Simulation summary

When the reaction O-Ta(NMe2)4* + H → O-Ta(NMe2)3(NMeCH2)* + H2 (hydrogen abstraction by a radical; following O-H* + Ta(NMe2)5 → O-Ta(NMe2)4* + HNMe2; the grafted Ta is bonded to one O of the surface) on α-cristobalite SiO2(101) terminated by 4.9 non-geminal single silanol groups per nm² (in-plane supercell area 1.63 nm²) is calculated with HSE06-D3(BJ)//r²SCAN+rVV10 (remark: not checked against measurements), the activation barrier relative to the adsorbed state is 0.03 eV, the transition-state energy relative to the separated reactants is 0.09 eV, the reverse activation energy from the adsorbed products is 0.77 eV and the Ea,overall incl. desorption (largest energy increase from any state to a later one) is 0.09 eV.